With MACE-MPA-0+D3(BJ) (machine-learned potential), we obtain for gadolinium oxytelluride (Gd2O2Te) [I4/mmm] (remark: without LO-TO splitting) a top zone-centre optical mode of 489 cm-1.
With r2SCAN, we obtain for manganese diselenide (MnSe2) [Fd-3m] a computed E_gap of 0.00 eV.
With LDA, we obtain for PtTiSi2 [Pmma] a volume of 13.8 Å³/atom.
Calculations on LiNaTe [P4/nmm] with r2SCAN yield a frequency of the lowest Γ-point optical mode (negative values denote imaginary frequencies) of 72.44 cm-1, a mean electronic dielectric constant ε∞ of 4.631, a direction-averaged n(0) of 2.152 and a birefringence (ne − no) of -0.036.
Calculations on ZnCdO2 [P3m1] (with the lattice vectors of MgZnO2) with revPBE (remark: without LO-TO splitting) yield a top zone-centre optical mode of 611 cm-1.
Calculations on AuSbS2 [R-3m] with PET-OMat-S (machine-learned potential) yield an elastic stiffness constant C11 of 87.33 GPa, an elastic stiffness constant C12 of 76.75 GPa, an elastic stiffness constant C13 of 53.06 GPa, an elastic stiffness constant C33 of 76.80 GPa and an elastic stiffness constant C44 of -24.37 GPa.
Calculations on indium(III) phosphide (InP) [P6_3/mmc] with r2SCAN yield a calculated density of 5.744 g/cm3, a mean NN distance of 2.763 Å, an a of 3.858 Å, a unit-cell parameter c of 6.540 Å and a shortest In nearest-neighbor distance of 2.763 Å. Measurements on InP (F-43m) find a density of 4.79 g/cm³ (theoretical density).
With PET-MAD-S 1.6+D3(BJ) (machine-learned potential), we obtain for Al2SeS [R3m] a K0 of 41 GPa.
With WC, we obtain for In2PAs [R3m] a formation energy from the elements of -0.20 eV per atom.
With revPBE, we obtain for CrNaSe2 [R-3m] (remark: doubtful: it includes the strain energy of another functional's geometry) a formation energy from the elements of -0.79 eV per atom.
With WC, we obtain for Cu3S2 [P4mm] a formation energy from the elements of -0.18 eV per atom.
Calculations on CSi3 [P-4m2] with PBEsol yield a volume of 14.6 Å³/atom.